Calculated properties

1. Sc2O3 (R-3c), (0001) surface, 9.4 Å film: PBEsol electron affinity 3.9 eV
2. Al2PAs (R3m), (11-20) surface, 3.9 Å film: PBEsol electron affinity 3.8 eV